## orthorhombic MgBe₂Cl₆ (space group #43)
PBE results
energy of formation: -1.58 eV per atom

## orthorhombic Sr₂Ru₂GeN (space group #71)
r2SCAN results
energy of formation: -0.50 eV per atom

## tetragonal SrAu₂S₂ (space group #141)
HSE06 results
calculated band gap: 2.42 eV

## BOBr (space group P41)
HSE06 results
calculated least direct gap: 5.63 eV

## monoclinic LuBi₃O₄Se₂ (space group #8)
r²SCAN+rVV10 results
calculated least direct gap: 1.81 eV

## rhombohedral Y₃FeO₆ (space group #146)
r2SCAN results
net moment: 0.00 μB per atom

## Li2TiSiO5 (space group P4/nmm)
PBEsol results
energy of formation: -2.78 eV per atom

## orthorhombic BiCdS₂Cl (space group #62), gap: own, wavelength: 494, thickness: 500
r²SCAN+rVV10 results
calculated height of the onset of absorption above the band gap: 0.27 eV
calculated Kane energy of the transition across the least direct gap: 0.00 eV
refractive index at 494 nm: 3.47
birefringence at 494 nm: 0.539